Formula  Space group  Theory  Remark  Result
monoclinic copper metaphosphate (CuP2O6)  C2/c  r2SCAN  -  Cu RMS displacement per axis at 298 K 0.091 Å; P RMS displacement per axis at 298 K 0.082 Å; O RMS displacement per axis at 298 K 0.116 Å
triclinic CrZnSF5  P1  r2SCAN+U and HSE06  signs depend on the cell's orientation  piezo constant e11 -0.07 C m⁻²; piezo constant e12 -0.18 C m⁻²; piezo constant e13 -0.11 C m⁻²; piezo constant e14 0.10 C m⁻²; piezo constant e15 -0.02 C m⁻²; piezo constant e16 0.09 C m⁻²